Simulation summary

Fr2HCl [No. 166] | PET-MAD-S 1.6 (machine-learned potential) | elastic modulus C44: 6.42 GPa | VRH Poisson's ratio: 0.271 | polycrystalline P-wave velocity: 1.969 km/s | S-wave velocity of the polycrystalline material: 1.103 km/s | Debye temperature (elastic): 109.2 K
Ir3Rh2(110) [No. 139], 7.6-Å-thick slab | r²SCAN+SOC (remark: doubtful: it includes the strain energy of another functional's geometry) | surface energy γ: 3.00 J/m2
LaNi2SbN [Cmcm], (100) surface, 5.6 Å film | PET-OMat-S (machine-learned potential) | surface energy γ: 1.16 J/m2
VCr3 [No. 63], neutral point defect Va_V, 32-atom supercell | r2SCAN | mean radial displacement of the defect's first coordination shell (positive outward): -0.047 Å | maximum host-atom displacement: 0.056 Å
La2Rh2Pd(100) [No. 127], 11.0-Å-thick slab | HSE06 | work function Φ: 2.87 eV
LaTiGe [P4/nmm], (100) surface, 6.2 Å film | HSE12s (remark: doubtful: it includes the strain energy of another functional's geometry) | surface energy γ: 1.33 J/m2
NbPtCu4 [No. 216], point defect Au_Cu, 1 of 16 replaced | PBEsol | substitution energy E_sub: 0.54 eV
TaMo [C2/m], (010) surface, 4.5 Å film | r2SCAN | surface energy γ: 2.92 J/m2
Mo2CoRh5 [No. 38] | PBEsol+DMFT | maximum PM-phase persistent d-shell moment: 0.454 μ_B | max. instantaneous d moment: 1.790 μ_B | effective mass enhancement: 1.328
CdAs2 [No. 92], neutral point defect Vac_As (site 1 of 2), 24-atom simulation cell, As-rich chemical potentials | HSE06 (remark: doubtful: it includes the strain energy of another functional's geometry) | defect formation energy: 1.87 eV
Hf2Au2In [P42/mnm] | HSE06 | enthalpy of formation: -0.50 eV/atom
CdSnWO6(100) [No. 102], 9.7-Å-thick slab | r²SCAN+rVV10 | EA: 5.19 eV
MgTe [No. 166], point defect Cd_Mg, 1 of 14 replaced | rSCAN (remark: doubtful: it includes the strain energy of another functional's geometry) | substitution energy E_sub: 1.06 eV
ScIn2N3(11-20) [No. 156], 3.5-Å-thick slab | HSE06 | ionisation energy: 5.03 eV
UNi4In [No. 216], point defect Ge_In, 1 of 4 replaced | PET-OMat-S (machine-learned potential) | substitution energy E_sub: -0.26 eV
TaNb3C2 [Pmc21] | r2SCAN | average volume per atom: 14.0 Å³/atom